Calculated properties

When Ba₃Zn₂Pb₄ [C2/m, monoclinic] is calculated with PBEsol, the mean distance from Pb to its 3 nearest neighbours is 2.885 Å. When Sr₃Au₂Pb₄ [C2/m, monoclinic] is calculated with PBEsol, the mean distance from Pb to its 3 nearest neighbours is 2.944 Å.